Zn2InAsN4 (Pmn21)
functional: r²SCAN
calculated band-gap energy: 1.34 eV

La5Ag4 (C2/m), (010) surface, 8.0 Å film
functional: PET-OMat-S (machine-learned potential)
surface energy: 0.66 J/m2

PbHg3Te4 (P-43m, No. 215), Bi replacing Pb, 1 of 4 replaced
functional: HSE
remark: doubtful: it includes the strain energy of another functional's geometry
substitution energy E_sub: 0.76 eV

Pd4Au2Cu5(100) surface (C2/m, No. 12), 19.2 Å slab
functional: PET-OMat-S (machine-learned potential)
surface energy: 1.51 J/m2

CaTiGe2O7 (C2), F substituting for O (site 2 of 4), 1 in 21
functional: HSE
remark: doubtful: it includes the strain energy of another functional's geometry
substitution energy E_sub: 0.33 eV

RuRh2Pt (P4mm), (110) surface, 3.8 Å film
functional: r²SCAN
avg. NN distance rNN: 2.528 Å
film thickness measured between the outermost atomic centers: 1.917 Å
separation of the closest pair of atoms: 2.406 Å

SrO2(100) surface (Cmcm, No. 63), 5.2 Å slab
functional: HSE
calculated band-gap energy: 3.90 eV

GeScGaTe4 (I-4, No. 82)
functional: HSE
atomic volume: 35.6 Å3/atom

GaSeS (P1, No. 1)
functional: GGA-PBEsol
unit-cell edge length a: 3.758 Å
unit cell dimension b: 5.716 Å
c-axis lattice parameter: 6.808 Å

paratellurite (TeO2), Re replacing Te, 1 of 8 replaced
functional: HSE
calculated maximum bandgap in the neighbourhood of the Fermi energy: 2.619 eV
calculated ε(lowest unoccupied) − ε(highest occupied): 2.619 eV
total spin moment ms of the cell: 3 Bohr magnetons
experiment: undoped TeO2 (α, P41212): optical gap 3.75 eV

AsP5 (Cm, No. 8), free-standing 2D crystal, 2 layers thick
functional: LDA
remark: doubtful
IP: 5.10 eV

Ti3Ni13 (P-6m2, No. 187)
functional: optPBE-vdW
electronic DOS in a window of about ±0.4 eV centered on the Fermi energy: 1.105 states/eV per atom
degree of spin polarisation around EF: -13.80 %
largest local magnetic moment (spin contribution): 0.393 Bohr magnetons

YAl4Sn (F-43m, No. 216), neutral Sn vacancy, supercell of 48 atoms
functional: HSE
electronic DOS in a window of about ±0.4 eV centered on the Fermi energy: 0.505 states/eV per atom

ScAu4 (C2/m)
functional: r²SCAN
unit-cell edge length a: 9.349 Å
unit cell dimension b: 4.053 Å
c-axis lattice parameter: 6.610 Å

In3GaAl3P7 (R3m, No. 160), Hg replacing In (site 1 of 3), 1 of 9 replaced
functional: r²SCAN
substitution energy E_sub: 1.66 eV

Cd2Hg3STe4 (Cm, No. 8), neutral Hg vacancy (site 1 of 3), supercell of 30 atoms
functional: HSE
calculated maximum bandgap in the neighbourhood of the Fermi energy: 0.286 eV
calculated ε(lowest unoccupied) − ε(highest occupied): 0.000 eV

Rb2SiS3 (C2/m), K substituting for Rb (5-fold site), 1 in 12
functional: r²SCAN
unit-cell edge length a: 13.31 Å
unit cell dimension b: 6.879 Å
c-axis lattice parameter: 9.577 Å
average distance from the dopant site to its 5 nearest neighbors: 3.367 Å
lattice volume change on a per-atom basis: -0.624 %

TiSi(010) surface (Cmcm, No. 63), 18.6 Å slab
functional: HSE12s
electronic DOS in a window of about ±0.2 eV centered on the Fermi energy: 0.515 states/eV per atom

Mo4S4Se3Te (Cm, No. 8), neutral Se vacancy (site 1 of 3), supercell size: 24 atoms, reference: pure elements
functional: LDA
remark: doubtful: it includes the strain energy of another functional's geometry
formation energy E_f: 3.09 eV

Mo2N3 (Cm)
functional: MACE-MPA-0 (machine-learned potential)
atomic volume: 11.2 Å3/atom

EuZn2Sb2 (P-3m1, No. 164), In replacing Zn, biaxially strained by -2% in the ordered crystal's own (0001) plane, 1 out of 12
functional: GGA-PBEsol
degree of spin polarisation around EF: 85.51 %
total spin moment ms of the cell: 42.22 Bohr magnetons
largest local magnetic moment (spin contribution): 6.811 Bohr magnetons

Hf4ZrSe10 (C2/m, No. 12), free-standing 2D crystal, 2 layers thick
functional: rVV10
energy of cleavage: 0.40 J/m2

RbSnCl3(100) surface (P21/m, No. 11), 16.5 Å slab
functional: MACE-MPA-0+D3(BJ) (machine-learned potential)
surface energy: 0.22 J/m2

orthorhombic MgSiN2, F replacing N (site 2 of 2), 1 of 16 replaced
functional: HSE
substitution energy E_sub: 1.12 eV